Relaxed structures from a DFT study of W on Al's site at the 1/2⟨110⟩ 60° dislocation in Al (Fm-3m)

They can include metastable forms and reference structures, such as a clean host or a free molecule. Learned potentials proposed many of the starting structures, and made any amorphous part.

The defect in the dipole's cell (Al629W), relaxed in PBEsol with the first 420 atoms held:
630
Lattice="43.3893 0 -0.7098 1.2841 27.7781 0.7352 0 0 8.5178" pbc="T T T"
Al 42.283 10.453 -0.291
Al 39.009 12.646 -0.262
Al 27.617 3.15 -0.191
Al 22.583 3.271 -0.233
Al 24.313 5.518 -0.17
Al 40.767 8.048 -0.192
Al 37.442 10.248 -0.186
Al 36.067 0.99 -0.058
Al 32.639 3.179 -0.118
Al 37.671 3.33 -0.068
Al 29.294 5.449 -0.14
Al 34.268 5.519 -0.109
Al 39.254 5.678 -0.104
Al 26.018 7.792 -0.125
Al 30.944 7.769 -0.119
Al 21.109 7.94 -0.125
Al 35.867 7.873 -0.133
Al 41.154 1.187 -0.003
Al 42.734 3.523 -0.03
Al 2.209 8.272 0.344
Al 3.698 10.674 0.251
Al 0.896 5.864 0.652
Al 2.873 1.386 0.794
Al 4.491 3.717 0.83
Al 39.265 24.295 0.781
Al 44.328 24.488 0.819
Al 40.845 26.63 0.753
Al 41.233 19.77 0.943
Al 42.745 22.14 0.854
Al 8.019 1.49 0.991
Al 42.991 15.171 1.014
Al 39.718 17.365 1.043
Al 18.273 1.177 1.109
Al 13.153 1.408 1.09
Al 9.747 3.768 1.118
Al 6.125 5.994 1.135
Al 41.42 12.756 1.096
Al 38.171 14.949 1.142
Al 25.104 3.194 1.203
Al 20.053 3.373 1.179
Al 14.944 3.61 1.175
Al 21.814 5.596 1.242
Al 43.195 8.152 1.166
Al 39.868 10.345 1.187
Al 36.594 12.546 1.214
Al 33.527 0.907 1.316
Al 30.129 3.143 1.265
Al 35.153 3.246 1.332
Al 26.805 5.466 1.262
Al 31.78 5.468 1.298
Al 36.758 5.592 1.316
Al 16.768 5.804 1.251
Al 41.759 5.77 1.322
Al 11.492 6.012 1.274
Al 28.48 7.762 1.299
Al 33.406 7.808 1.298
Al 23.559 7.853 1.292
Al 18.676 8.045 1.302
Al 38.322 7.954 1.264
Al 13.914 8.303 1.338
Al 35.008 10.167 1.269
Al 38.609 1.086 1.392
Al 40.196 3.424 1.367
Al 9.278 8.399 1.398
Al 15.6 10.571 1.396
Al 17.28 12.84 1.433
Al 10.841 10.766 1.463
Al 12.485 13.056 1.479
Al 14.131 15.335 1.505
Al 9.285 15.421 1.545
Al 2.543 26.828 1.519
Al 4.59 8.361 1.597
Al 6.091 10.733 1.584
Al 7.673 13.087 1.55
Al 4.438 15.35 1.617
Al 1.169 17.57 1.647
Al 6.042 17.709 1.586
Al 10.927 17.733 1.557
Al 2.744 19.945 1.594
Al 12.593 20.028 1.586
Al 7.667 20.05 1.58
Al 4.342 22.299 1.57
Al 14.298 22.302 1.631
Al 9.317 22.37 1.6
Al 5.97 24.639 1.578
Al 7.621 26.969 1.622
Al 2.851 12.971 1.67
Al 16.026 24.549 1.694
Al 10.992 24.67 1.651
Al 12.698 26.944 1.728
Al 1.298 10.569 1.763
Al 17.784 26.762 1.766
Al 1.9 3.621 2.147
Al 38.295 26.529 2.14
Al 0.314 1.288 2.159
Al 3.465 5.945 2.217
Al 41.802 24.394 2.223
Al 43.389 26.731 2.198
Al 5.437 1.463 2.298
Al 43.678 19.864 2.326
Al 40.24 22.048 2.268
Al 7.12 3.751 2.441
Al 43.83 12.869 2.449
Al 42.132 17.473 2.403
Al 38.805 19.665 2.425
Al 15.714 1.298 2.523
Al 10.59 1.477 2.476
Al 42.283 10.453 2.548
Al 40.58 15.061 2.495
Al 27.617 3.15 2.649
Al 22.583 3.271 2.606
Al 17.508 3.488 2.596
Al 12.357 3.721 2.583
Al 40.767 8.048 2.648
Al 39.009 12.646 2.577
Al 32.639 3.179 2.722
Al 29.294 5.449 2.7
Al 24.312 5.518 2.669
Al 34.268 5.519 2.73
Al 19.304 5.694 2.663
Al 39.254 5.678 2.736
Al 14.176 5.92 2.684
Al 8.78 6.023 2.666
Al 26.018 7.792 2.714
Al 30.943 7.769 2.72
Al 21.109 7.94 2.714
Al 35.867 7.873 2.706
Al 16.274 8.166 2.736
Al 37.442 10.248 2.653
Al 36.067 0.99 2.781
Al 41.154 1.187 2.837
Al 37.671 3.33 2.771
Al 42.734 3.523 2.809
Al 11.592 8.408 2.785
Al 17.988 10.436 2.791
Al 13.221 10.698 2.846
Al 6.946 8.365 2.88
Al 8.466 10.761 2.934
Al 14.886 12.964 2.875
Al 10.078 13.096 2.929
Al 11.711 15.399 2.942
Al 5.264 13.044 3.023
Al 6.861 15.402 2.995
Al 3.602 17.651 3.031
Al 8.484 17.739 2.988
Al 13.367 17.689 2.969
Al 5.204 20.01 3.003
Al 15.051 19.967 3.008
Al 10.131 20.057 3.002
Al 1.852 22.226 2.984
Al 6.83 22.35 3.002
Al 11.806 22.353 3.037
Al 3.457 24.572 2.968
Al 8.481 24.676 3.034
Al 5.082 26.911 2.983
Al 3.698 10.674 3.091
Al 2.017 15.271 3.087
Al 13.506 24.626 3.097
Al 10.161 26.978 3.105
Al 2.209 8.272 3.184
Al 15.237 26.868 3.173
Al 0.896 5.864 3.491
Al 2.873 1.386 3.633
Al 39.265 24.295 3.62
Al 40.845 26.63 3.592
Al 4.491 3.717 3.669
Al 42.745 22.14 3.694
Al 44.328 24.488 3.658
Al 8.019 1.49 3.83
Al 41.233 19.77 3.782
Al 18.273 1.177 3.948
Al 13.153 1.408 3.929
Al 41.42 12.756 3.935
Al 42.991 15.171 3.853
Al 39.718 17.365 3.882
Al 25.104 3.194 4.042
Al 20.053 3.373 4.018
Al 14.944 3.61 4.014
Al 9.747 3.768 3.958
Al 6.125 5.994 3.974
Al 43.195 8.152 4.005
Al 39.868 10.345 4.027
Al 38.171 14.949 3.981
Al 30.129 3.143 4.105
Al 26.805 5.466 4.102
Al 31.78 5.468 4.137
Al 21.814 5.596 4.082
Al 16.768 5.804 4.09
Al 11.492 6.012 4.114
Al 28.48 7.762 4.138
Al 33.406 7.808 4.137
Al 23.559 7.853 4.131
Al 18.676 8.045 4.142
Al 38.322 7.954 4.104
Al 35.008 10.167 4.108
Al 36.594 12.546 4.053
Al 33.527 0.907 4.155
Al 38.609 1.086 4.231
Al 35.153 3.246 4.171
Al 40.196 3.424 4.206
Al 36.758 5.592 4.155
Al 41.759 5.77 4.161
Al 13.914 8.303 4.177
Al 9.278 8.399 4.238
Al 15.6 10.571 4.235
Al 10.841 10.766 4.302
Al 17.28 12.84 4.272
Al 12.485 13.056 4.318
Al 14.131 15.335 4.344
Al 4.59 8.361 4.436
Al 6.091 10.733 4.423
Al 7.673 13.087 4.389
Al 9.285 15.421 4.384
Al 6.042 17.709 4.425
Al 10.927 17.733 4.397
Al 2.744 19.945 4.433
Al 12.593 20.028 4.425
Al 7.667 20.05 4.419
Al 4.342 22.299 4.409
Al 9.317 22.37 4.44
Al 5.97 24.639 4.417
Al 2.543 26.828 4.358
Al 2.851 12.971 4.509
Al 4.438 15.35 4.456
Al 1.169 17.57 4.487
Al 14.298 22.302 4.47
Al 16.026 24.549 4.533
Al 10.992 24.67 4.49
Al 7.621 26.969 4.461
Al 1.298 10.569 4.602
Al 17.784 26.762 4.605
Al 12.698 26.944 4.567
Al 0.314 1.288 4.998
Al 1.9 3.621 4.986
Al 38.295 26.529 4.98
Al 43.389 26.731 5.037
Al 5.437 1.463 5.137
Al 3.465 5.945 5.056
Al 40.24 22.048 5.107
Al 41.802 24.394 5.062
Al 42.132 17.473 5.243
Al 43.678 19.864 5.165
Al 10.59 1.477 5.316
Al 7.12 3.751 5.281
Al 43.83 12.869 5.289
Al 40.58 15.061 5.334
Al 38.805 19.665 5.265
Al 15.714 1.298 5.362
Al 22.583 3.271 5.445
Al 17.508 3.488 5.436
Al 12.357 3.721 5.422
Al 42.283 10.453 5.387
Al 39.009 12.646 5.417
Al 27.617 3.15 5.488
Al 29.294 5.449 5.539
Al 24.312 5.518 5.508
Al 19.304 5.694 5.502
Al 14.176 5.92 5.523
Al 8.78 6.023 5.506
Al 35.867 7.873 5.545
Al 40.767 8.048 5.487
Al 37.442 10.248 5.493
Al 36.067 0.99 5.62
Al 32.639 3.179 5.561
Al 37.671 3.33 5.61
Al 42.734 3.523 5.648
Al 34.268 5.519 5.57
Al 39.254 5.678 5.575
Al 26.018 7.792 5.553
Al 30.944 7.769 5.56
Al 21.109 7.94 5.553
Al 16.274 8.166 5.576
Al 11.592 8.408 5.624
Al 17.988 10.436 5.63
Al 41.154 1.187 5.676
Al 6.946 8.365 5.72
Al 13.221 10.698 5.685
Al 14.886 12.964 5.714
Al 8.466 10.761 5.773
Al 10.078 13.096 5.768
Al 6.861 15.402 5.835
Al 11.711 15.399 5.781
Al 8.484 17.739 5.827
Al 13.367 17.689 5.809
Al 5.204 20.01 5.842
Al 15.051 19.967 5.847
Al 10.131 20.057 5.841
Al 1.852 22.226 5.823
Al 6.83 22.35 5.841
Al 3.457 24.572 5.807
Al 5.082 26.911 5.823
Al 3.698 10.674 5.93
Al 5.264 13.044 5.863
Al 2.017 15.271 5.926
Al 3.602 17.651 5.871
Al 11.806 22.353 5.877
Al 13.506 24.626 5.936
Al 8.481 24.676 5.873
Al 10.161 26.978 5.945
Al 2.209 8.272 6.023
Al 15.237 26.868 6.012
Al 0.896 5.864 6.33
Al 40.845 26.63 6.432
Al 2.873 1.386 6.472
Al 4.491 3.717 6.508
Al 42.745 22.14 6.533
Al 39.265 24.295 6.459
Al 44.328 24.488 6.497
Al 41.233 19.77 6.622
Al 8.019 1.49 6.669
Al 42.991 15.171 6.692
Al 39.718 17.365 6.722
Al 18.273 1.177 6.787
Al 13.153 1.408 6.769
Al 9.747 3.768 6.797
Al 6.125 5.994 6.814
Al 43.195 8.152 6.845
Al 41.42 12.756 6.775
Al 38.171 14.949 6.82
Al 30.129 3.143 6.944
Al 25.104 3.194 6.882
Al 20.053 3.373 6.858
Al 14.944 3.61 6.853
Al 26.805 5.466 6.941
Al 21.814 5.596 6.921
Al 16.768 5.804 6.929
Al 38.322 7.954 6.943
Al 35.008 10.167 6.948
Al 39.868 10.345 6.866
Al 36.594 12.546 6.893
Al 33.527 0.907 6.995
Al 35.153 3.246 7.01
Al 40.196 3.424 7.046
Al 31.78 5.468 6.976
Al 36.758 5.592 6.995
Al 41.759 5.77 7
Al 11.493 6.012 6.953
Al 28.48 7.762 6.977
Al 33.406 7.808 6.976
Al 23.559 7.853 6.971
Al 18.676 8.045 6.981
Al 13.914 8.303 7.016
Al 38.609 1.086 7.071
Al 9.278 8.399 7.077
Al 15.6 10.571 7.074
Al 10.841 10.766 7.142
Al 17.28 12.84 7.112
Al 7.673 13.087 7.228
Al 12.485 13.056 7.157
Al 14.131 15.335 7.183
Al 9.285 15.421 7.223
Al 10.927 17.733 7.236
Al 4.342 22.299 7.248
Al 2.543 26.828 7.197
Al 4.59 8.361 7.275
Al 6.091 10.733 7.262
Al 2.851 12.971 7.348
Al 4.438 15.35 7.295
Al 1.169 17.57 7.326
Al 6.042 17.709 7.265
Al 2.744 19.945 7.273
Al 12.593 20.028 7.264
Al 7.667 20.05 7.258
Al 14.298 22.302 7.31
Al 9.317 22.37 7.279
Al 5.97 24.639 7.256
Al 10.992 24.67 7.33
Al 7.621 26.969 7.301
Al 1.298 10.569 7.442
Al 16.026 24.549 7.372
Al 17.784 26.762 7.445
Al 12.698 26.944 7.406
Al 0.314 1.288 7.838
Al 1.9 3.621 7.826
Al 38.295 26.529 7.819
Al 3.465 5.945 7.895
Al 40.24 22.048 7.947
Al 41.802 24.394 7.901
Al 43.389 26.731 7.876
Al 5.437 1.463 7.977
Al 43.678 19.864 8.005
Al 7.12 3.751 8.12
Al 43.83 12.869 8.128
Al 42.132 17.473 8.082
Al 38.805 19.665 8.104
Al 15.714 1.298 8.202
Al 10.59 1.477 8.155
Al 40.58 15.061 8.174
Al 17.508 3.488 8.275
Al 12.357 3.721 8.262
Al 19.304 5.694 8.341
Al 8.78 6.023 8.345
Al 14.176 5.92 8.362
Al 16.274 8.166 8.415
Al 11.592 8.408 8.464
Al 17.988 10.436 8.47
Al 13.221 10.698 8.524
Al 6.946 8.365 8.559
Al 8.466 10.761 8.613
Al 14.886 12.964 8.553
Al 10.078 13.096 8.607
Al 11.711 15.399 8.621
Al 13.367 17.689 8.648
Al 3.457 24.572 8.647
Al 5.264 13.044 8.702
Al 6.861 15.402 8.674
Al 3.602 17.651 8.71
Al 8.484 17.739 8.667
Al 5.204 20.01 8.681
Al 15.051 19.967 8.687
Al 10.131 20.057 8.68
Al 1.852 22.226 8.663
Al 6.83 22.35 8.681
Al 11.806 22.353 8.716
Al 8.481 24.676 8.713
Al 5.082 26.911 8.662
Al 2.017 15.271 8.766
Al 13.506 24.626 8.776
Al 10.161 26.978 8.784
Al 15.237 26.868 8.852
Al 25.914 0.868 -0.269
Al 20.831 1.058 -0.305
Al 30.979 0.846 -0.158
Al 34.175 12.465 -0.155
Al 27.684 10.09 -0.099
Al 32.568 10.109 -0.124
Al 22.815 10.215 -0.08
Al 29.322 12.404 -0.083
Al 30.956 14.723 -0.088
Al 24.49 12.492 -0.044
Al 26.133 14.809 -0.015
Al 28.848 24.004 0.316
Al 23.653 24.214 0.287
Al 32.517 21.828 0.373
Al 25.466 26.391 0.368
Al 30.579 26.317 0.473
Al 34.119 24.109 0.642
Al 35.74 26.435 0.669
Al 37.715 21.955 0.812
Al 23.38 0.946 1.127
Al 36.4 19.548 1.112
Al 28.444 0.835 1.197
Al 34.912 17.147 1.213
Al 25.246 10.131 1.332
Al 30.125 10.084 1.313
Al 31.745 12.419 1.31
Al 33.354 14.771 1.279
Al 20.392 10.314 1.354
Al 26.904 12.424 1.356
Al 22.071 12.584 1.392
Al 28.537 14.732 1.368
Al 23.716 14.841 1.43
Al 30.125 17.074 1.358
Al 27.011 19.344 1.439
Al 31.634 19.451 1.413
Al 18.939 15.118 1.468
Al 25.367 17.083 1.48
Al 20.625 17.396 1.51
Al 15.802 17.612 1.54
Al 22.358 19.668 1.563
Al 17.504 19.883 1.586
Al 29.838 21.783 1.623
Al 24.416 21.886 1.6
Al 19.302 22.129 1.636
Al 26.258 24.053 1.717
Al 21.099 24.339 1.703
Al 28.016 26.326 1.815
Al 22.902 26.521 1.773
Al 31.489 24.06 1.873
Al 33.169 26.357 2.012
Al 35.146 21.873 2.088
Al 36.711 24.199 2.153
Al 20.829 1.06 2.534
Al 37.315 17.249 2.536
Al 25.915 0.868 2.571
Al 35.762 14.848 2.63
Al 30.983 0.848 2.682
Al 27.684 10.093 2.745
Al 32.568 10.108 2.715
Al 34.173 12.468 2.683
Al 30.936 14.745 2.75
Al 32.504 17.089 2.711
Al 34.007 19.456 2.697
Al 22.813 10.21 2.761
Al 29.324 12.408 2.757
Al 24.483 12.482 2.798
Al 19.674 12.712 2.834
Al 26.128 14.746 2.83
Al 21.328 14.985 2.873
Al 16.544 15.235 2.908
Al 27.746 17.071 2.854
Al 22.997 17.247 2.909
Al 18.222 17.509 2.949
Al 29.274 19.428 2.905
Al 24.744 19.496 2.946
Al 19.944 19.78 2.996
Al 27.128 21.719 2.988
Al 21.838 22.02 3.047
Al 16.791 22.225 3.058
Al 23.677 24.204 3.121
Al 18.557 24.448 3.12
Al 32.488 21.818 3.204
Al 28.846 24.027 3.156
Al 25.467 26.392 3.21
Al 20.34 26.646 3.188
Al 30.579 26.312 3.313
Al 34.122 24.101 3.482
Al 35.736 26.433 3.507
Al 37.716 21.953 3.65
Al 36.399 19.544 3.949
Al 28.443 0.834 4.036
Al 23.38 0.946 3.969
Al 34.91 17.146 4.044
Al 31.747 12.418 4.143
Al 33.349 14.774 4.115
Al 25.246 10.129 4.173
Al 30.125 10.081 4.153
Al 20.392 10.316 4.193
Al 26.904 12.418 4.205
Al 22.071 12.586 4.238
Al 28.539 14.727 4.215
Al 30.113 17.081 4.226
Al 31.632 19.445 4.25
Al 23.717 14.842 4.272
Al 18.94 15.118 4.312
Al 25.37 17.089 4.282
Al 20.628 17.397 4.354
Al 15.8 17.612 4.382
Al 26.998 19.379 4.414
Al 22.361 19.67 4.402
Al 17.504 19.883 4.426
Al 24.409 21.889 4.436
Al 29.838 21.789 4.45
Al 19.304 22.129 4.475
Al 21.095 24.342 4.539
Al 26.256 24.039 4.559
Al 22.902 26.521 4.61
Al 31.485 24.05 4.718
Al 28.013 26.314 4.661
Al 33.169 26.353 4.849
Al 35.155 21.87 4.923
Al 36.712 24.197 4.992
Al 25.914 0.862 5.413
Al 20.832 1.058 5.373
Al 37.312 17.25 5.373
Al 30.98 0.844 5.519
Al 34.175 12.465 5.522
Al 35.764 14.847 5.469
Al 32.53 17.075 5.542
Al 34.009 19.453 5.53
Al 27.685 10.086 5.586
Al 32.569 10.108 5.553
Al 22.818 10.214 5.6
Al 29.324 12.399 5.6
Al 24.491 12.489 5.642
Al 30.952 14.723 5.587
Al 19.674 12.714 5.673
Al 26.136 14.805 5.671
Al 21.334 14.992 5.716
Al 16.54 15.235 5.747
Al 27.767 17.116 5.731
Al 23.029 17.266 5.744
Al 18.223 17.511 5.789
Al 24.726 19.544 5.817
Al 29.301 19.47 5.787
Al 19.947 19.78 5.835
Al 27.129 21.722 5.862
Al 21.821 22.035 5.888
Al 16.795 22.224 5.898
Al 32.554 21.833 6.046
Al 28.841 23.994 6.004
Al 23.653 24.212 5.96
Al 18.551 24.454 5.959
Al 25.469 26.383 6.047
Al 20.334 26.65 6.027
Al 30.578 26.31 6.149
Al 34.139 24.114 6.318
Al 35.744 26.438 6.347
Al 37.714 21.955 6.49
Al 23.38 0.944 6.807
Al 36.396 19.548 6.788
Al 28.441 0.833 6.876
Al 34.915 17.142 6.887
Al 25.249 10.133 7.01
Al 30.128 10.078 6.992
Al 20.392 10.317 7.032
Al 31.751 12.416 6.986
Al 26.905 12.453 7.04
Al 33.364 14.764 6.955
Al 30.187 17.035 7.037
Al 22.074 12.593 7.075
Al 28.544 14.758 7.053
Al 23.731 14.865 7.109
Al 18.942 15.122 7.149
Al 25.397 17.183 7.143
Al 31.66 19.445 7.086
Al 20.642 17.401 7.19
Al 15.8 17.611 7.22
W 27.012 19.375 7.186
Al 22.355 19.686 7.244
Al 17.503 19.881 7.265
Al 29.945 21.814 7.31
Al 24.425 21.903 7.289
Al 19.295 22.133 7.315
Al 26.249 24.054 7.396
Al 21.087 24.346 7.381
Al 22.895 26.525 7.45
Al 28.018 26.306 7.497
Al 31.528 24.081 7.56
Al 33.181 26.364 7.688
Al 35.147 21.873 7.766
Al 36.706 24.197 7.832
Al 37.312 17.25 8.213
Al 35.766 14.846 8.311
Al 32.536 17.071 8.394
Al 34.009 19.457 8.378
Al 19.673 12.714 8.512
Al 21.334 14.991 8.545
Al 27.773 17.099 8.493
Al 29.312 19.441 8.535
Al 16.54 15.235 8.586
Al 23.025 17.265 8.59
Al 18.224 17.51 8.625
Al 24.732 19.522 8.611
Al 27.12 21.711 8.645
Al 19.946 19.781 8.675
Al 21.82 22.031 8.731
Al 16.794 22.224 8.737
Al 18.552 24.452 8.799
Al 20.334 26.648 8.868
